Computed values

Crystal & Space group & Functional & Theoretical E$_{gap}$ [eV] \\
\hline
CaMg$_2$P$_2$ & #164 & an optimally tuned hybrid & 2.36 \\